Calculations on Sr₁₈Ni₁₃O₄₂ (strontium nickel oxide) (#1) with r2SCAN+U (remark: the magnetic order is undecided) yield a net magnetic moment μ of 0.05 Bohr magnetons per atom. Calculations on SrTi₆O₁₃ (strontium titanium oxide) (#2) with r2SCANh yield a net magnetic moment μ of 0.00 Bohr magnetons per atom. With DFT-r2SCAN, we obtain for CaIr3B2 (P6/mmm) a net magnetic moment μ of 0.00 Bohr magnetons per atom. With r2SCAN+rVV10, we obtain for the Sr-Mg-Bi compound SrMgBi₂ (#139) a net magnetic moment μ of 0.00 Bohr magnetons per atom. Calculations on CdZn₃Te₄ (cadmium zinc telluride) (#121) with DFT-r2SCAN yield a net magnetic moment μ of 0.00 Bohr magnetons per atom. Calculations on Ba₅In₆O₁₄ (barium indium oxide) (#36) with DFT-r2SCAN yield a net magnetic moment μ of 0.00 Bohr magnetons per atom. Calculations on the Lu-Cu compound LuCu₂ (#139) with DFT-r2SCAN yield a net magnetic moment μ of 0.00 Bohr magnetons per atom. With DFT-r2SCAN, we obtain for AcSb (actinium antimonide) (#225) a net magnetic moment μ of 0.00 Bohr magnetons per atom. With DFT-r2SCAN, we obtain for GeMo₂O₈ (#13) a net magnetic moment μ of 0.00 Bohr magnetons per atom. With revTPSS, we obtain for Cu3Au-type ScPt₃ a net magnetic moment μ of 0.00 Bohr magnetons per atom. Calculations on wurtzite lithium chloride with DFT-HSE06 yield a net magnetic moment μ of 0.00 Bohr magnetons per atom. With DFT-r2SCAN, we obtain for Sr₄Bi₂O (strontium bismuth oxide) (#107) a net magnetic moment μ of 0.00 Bohr magnetons per atom. With DFT-HSE06, we obtain for orthorhombic scandium tungstate a net magnetic moment μ of 0.00 Bohr magnetons per atom. Calculations on GaAsSe (#62) with rev-vdW-DF2 yield a net magnetic moment μ of 0.00 Bohr magnetons per atom. Calculations on Ba₃ThS₇ (barium thorium sulfide) (#44) with r2SCAN+rVV10 yield a net magnetic moment μ of 0.00 Bohr magnetons per atom. With DFT-r2SCAN, we obtain for the Au-Cd-In compound Au₂Cd₃In (#26) a net magnetic moment μ of 0.00 Bohr magnetons per atom. With DFT-r2SCAN, we obtain for the Ta-W-Ru compound Ta₆W₅Ru (#71) a net magnetic moment μ of 0.00 Bohr magnetons per atom. Calculations on Ba₂LaO₃ (barium lanthanum oxide) (#71) with DFT-r2SCAN yield a net magnetic moment μ of 0.00 Bohr magnetons per atom. With r2SCAN+rVV10, we obtain for SnV₄O₁₂ (tin vanadium oxide) (#2) a net magnetic moment μ of 0.00 Bohr magnetons per atom. With DFT-r2SCAN, we obtain for YAg3O4 (Pm-3n) a net magnetic moment μ of 0.00 Bohr magnetons per atom. With DFT-r2SCAN, we obtain for CaAl₂Ge₂ (calcium aluminum germanide) (#164) a net magnetic moment μ of 0.00 Bohr magnetons per atom. With DFT-r2SCAN, we obtain for RhAs₂ (rhodium diarsenide) (#14) a net magnetic moment μ of 0.00 Bohr magnetons per atom. Calculations on SrHg2Sn2 (C2/m) with r2SCAN+rVV10 yield a net magnetic moment μ of 0.00 Bohr magnetons per atom. With r2SCAN+rVV10, we obtain for Y₄Te₇ (yttrium telluride) (#111) a net magnetic moment μ of 0.00 Bohr magnetons per atom.